Calculated properties

compound  case  theory  mean separation of the defect's silicon atom from 2 neighbouring oxygen atoms [Å]
rhombohedral perovskite LaAlO3  pair made of Al-site Si and Al-site Mg (Si_Al–Mg_Al), charge 0, C1 symmetry  PBEsol at r²SCAN's lattice  1.781